First-principles data

crystal; symmetry; case; theory; ionization potential (IP) [eV]
monoclinic Rb₂In₂As₂O(010); C2/m; t_film = 8.6 Å; PBEsol; 3.97